Simulation summary

| formula | case | theory | remark | result |
|---|---|---|---|---|
| hydroxylated monoclinic HfO2(-111), with 2.3 terminal OH and 2.3 bridging OH per nm² | reaction O-H* + MoCl5 → O-MoCl4* + HCl (with that O pulled off the surface), 1.31 nm² cell | rev-vdW-DF2//r2SCAN+rVV10 | r2SCAN+rVV10 missed its lab check on barriers; a lower path may exist; other bonds change too | E_TS relative to the separated reactants -1.48 eV |
| OH-terminated amorphous SiO₂ (4.1 OH nm⁻²) | reaction O-H* + Cu(dmap)2 → O-Cu(dmap)* + Hdmap (Cu(dmap)2 = bis(1-dimethylamino-2-propoxo)copper), 1.45 nm² periodic slab model | rev-vdW-DF2//r2SCAN+rVV10 | not checked against measurements; one patch of a glass that a learned potential made; the slab has a lower form | reaction energy to the adsorbed products, relative to the separated reactants -1.60 eV; overall reaction energy, separated reactants to separated products -0.71 eV; energy required to desorb the gaseous product 0.89 eV |
| clean (110) surface of tungsten | tetrakis(dimethylamido)hafnium adsorbed on a full inhibitor layer of benzenethiol (bound by PhSH → C6H5S* + ½ H2; 2.0 per nm²), less one molecule per cell,, 1.48 nm² surface unit cell, gas-phase pressure of 10 Pa | transition-state theory on optB88-vdW//r2SCAN+rVV10 | not checked against measurements; with estimated vibrations | log10(θ) at adsorption-desorption equilibrium for the intact molecule, 250 °C, reactions ignored -0.3 |
| TiN(100) (clean surface) | H2 adsorbed on a full inhibitor layer of benzotriazole (bound by benzotriazole → C6H4N3* + ½ H2; 5.0 per nm²), 1.78 nm² periodic slab model | r2SCAN+rVV10 | - | shortest H–Ti distance between the molecule and the surface (H in the molecule, Ti in the surface) 2.09 Å; Bader charge of the adsorbate -0.01 e |